DFT results

At the r2SCAN, harmonic level, R-Nb₂O₅ (space group C2/m, #12) shows a r2SCAN frequency of the lowest optical mode at Γ (negative values denote imaginary frequencies) of 125 cm-1, a largest vibrational wavenumber at the Brillouin-zone centre (r2SCAN, LO shift omitted) of 826 cm-1, a lowest cell-doubling phonon frequency (r2SCAN, negative if imaginary) of 40 cm-1, a frequency of the most unstable phonon mode from r2SCAN (negative, or 0 if all modes are stable) of 0 cm-1, a highest r2SCAN phonon frequency of 1011 cm-1 and an average phonon frequency (r2SCAN) of 379 cm-1. When it is measured, the highest zone-centre phonon is 995 cm⁻¹ (N, 298 K).
At the harmonic phonons (r2SCAN, with PBEsol+U's Born charges) level, RbCu₉HgMnSb₄S₁₃ (space group C2, #5) shows a r2SCAN frequency of the lowest optical mode at Γ (negative values denote imaginary frequencies) of -22 cm-1, a largest vibrational wavenumber at the Brillouin-zone centre (r2SCAN, LO shift omitted) of 362 cm-1, a lowest cell-doubling phonon frequency (r2SCAN, negative if imaginary) of -19 cm-1, a frequency of the most unstable phonon mode from r2SCAN (negative, or 0 if all modes are stable) of -22 cm-1 and a highest r2SCAN phonon frequency of 366 cm-1.